{"formula": "titanium", "sg": "P6_3/mmc", "case": "large monolayer-high island on the (0001) surface, bulk-terminated (1×1) surface, Wulff construction at T = 0 K using the close-packed A/B steps in alternation plus the open [1-100] step", "xc": "RPBE on rescaled PBEsol geometries", "remark": "the same calculation in r2SCAN+rVV10 missed its lab check", "greatest island width divided by narrowest island width": 1.15, "fraction of the island perimeter formed by the alternating close-packed A and B steps [%]": 100, "ratio of total open [1-100] step length to island perimeter, L_open/L_tot [%]": 0.0}